[r2SCAN+rVV10] CrCs2Se3 [Cmcm]: energy of formation = -1.08 eV per atom
[r2SCAN] InZn2Ag6 [C2/c]: energy of formation = 0.00 eV per atom
[r2SCAN+rVV10] Y2PbBr2 [R-3m]: energy of formation = -1.48 eV per atom
[r2SCAN] CsVO9S2 [P21/c]: energy of formation = -1.86 eV per atom
[r2SCAN+rVV10] AgK2I4 [P21/m]: energy of formation = -1.01 eV per atom
[r2SCAN+U+rVV10] Mn3Na6Br14 [P3]: energy of formation = -1.36 eV per atom
[r2SCAN+U] Na6Ca3MnC6O18F2 [P1]: energy of formation = -2.30 eV per atom
[r2SCAN] AlZr6Hf [P4/mmm]: energy of formation = -0.10 eV per atom
[r2SCAN+rVV10] C15H12F2N4O [P-1]: energy of formation = -0.15 eV per atom
[r2SCAN+rVV10] Ba2Sb [Pnma]: energy of formation = -1.10 eV per atom
[r2SCAN] Bi2Ti3P6O24 [R3]: energy of formation = -2.48 eV per atom
[r2SCAN+rVV10] CsLi2Cl2F [Cmcm]: energy of formation = -2.49 eV per atom